DFT results

Au₂In₃Sb in P4̄m2, No. 115, point defect Zn_Au, 1/8 substitution; SevenNet-l3i5 (machine-learned potential); substitution energy E_sub: 0.7 eV
Mg₅Y₃ in Cmmm, No. 65, point defect Li_Mg (site 3 of 3), 1/20 substitution; SG4 (remark: doubtful: it includes the strain energy of another functional's geometry); substitution energy E_sub: 0.4 eV
MgCd₂Se₃ in P1, No. 1, point defect Cl_Se (site 1 of 6), 1/12 substitution; DFT-LDA (remark: doubtful: it includes the strain energy of another functional's geometry); substitution energy E_sub: 0.3 eV
PdIn₂ in C2/m, No. 12, point defect Sn_In (11-fold site), 1/24 substitution; HSE06 hybrid DFT; substitution energy E_sub: 0.0 eV
InRhF₆ in R3̄, No. 148, point defect Ni_Rh, 1/4 substitution; AM05; substitution energy E_sub: -0.2 eV
Pt₂B in P6₃/mmc, No. 194, point defect Pd_Pt, 1/16 substitution; DFT (PBEsol); substitution energy E_sub: -0.1 eV
Sc₄InAlN₆ in P2/m, No. 10, point defect Ga_Al, 1/4 substitution; DFT (PBEsol); substitution energy E_sub: 2.0 eV
SrSnTeO₆ in P312, No. 149, point defect Nb_Sn, 1/6 substitution; r2SCAN meta-GGA; substitution energy E_sub: -2.6 eV
LiH2OCl in Pmma, Br substituting for Cl, 1 in 8; MS1 (remark: doubtful: it includes the strain energy of another functional's geometry); substitution energy E_sub: 0.5 eV
Hf₂S in P3̄m1, No. 164, point defect Mo_Hf, 1/18 substitution; TM (remark: doubtful: it includes the strain energy of another functional's geometry); substitution energy E_sub: 2.2 eV
Ca₂Ag₄ZnAl₃ in P4̄m2, No. 115, point defect Pb_Ag (site 3 of 3), 1/16 substitution; r2SCAN meta-GGA; substitution energy E_sub: -0.1 eV
ordered GaAs₀.₇₅Sb₀.₂₅ in Cm, No. 8, point defect Se_Sb (site 2 of 2), 1/6 substitution; DFT-LDA (remark: doubtful: it includes the strain energy of another functional's geometry); substitution energy E_sub: -0.3 eV
YAuSi in P31m, No. 157, point defect Ag_Au, 1/9 substitution; HSE06 hybrid DFT; substitution energy E_sub: 0.6 eV
HfZrN2 in P-6m2, Mo substituting for Zr, 1 in 9; HSE06 hybrid DFT; substitution energy E_sub: 3.2 eV
L21 HfNi₂Sn, point defect Nb_Hf, 1/8 substitution; DFT-LDA (remark: doubtful: it includes the strain energy of another functional's geometry); substitution energy E_sub: 1.2 eV
Ge3N4 in I41/amd, Au substituting for Ge (6-fold site), 1 in 12; DFT (PBEsol); substitution energy E_sub: 4.4 eV